* SnBi3 in R-3m, no. 166: r2SCAN+rVV10 shear modulus 12.5 GPa, Young's modulus E 33.3 GPa, Poisson coefficient 0.34, ρ 9.26 g cm⁻³, K 31.2 GPa, universal anisotropic index 3.0
* Sc2Zn3In in Fmmm: r2SCAN meta-GGA shear modulus 55.2 GPa, Young's modulus E 135 GPa, Poisson coefficient 0.22, ρ 6.00 g cm⁻³, K 80.4 GPa, universal anisotropic index 0.24
* LaPd4Cu in P-6m2, no. 187: r2SCAN meta-GGA shear modulus 45.0 GPa, Young's modulus E 121 GPa, Poisson coefficient 0.35, ρ 9.70 g cm⁻³, K 135 GPa, universal anisotropic index 0.38
* Bi4SnS7 in P-3m1, no. 164: r2SCAN+rVV10 shear modulus 22.5 GPa, Young's modulus E 56.2 GPa, Poisson coefficient 0.25, ρ 6.32 g cm⁻³, K 33.7 GPa, universal anisotropic index 1.6